r2SCAN+rVV10 predicts that a supported Ir_6 cluster on bare m-WO3(001) (lowest-energy flat-lying configuration) has a shortest Ir-Ir distance in the cluster of 2.31 Å, a closest contact with a surface O atom of 1.93 Å, a cluster net charge from Bader analysis of 1.43 e, a total Hirshfeld spin moment of the cluster of 1.1 μB and an E_adh (vs. isolated cluster at its as-adsorbed geometry, positive if bound) of 8.26 eV.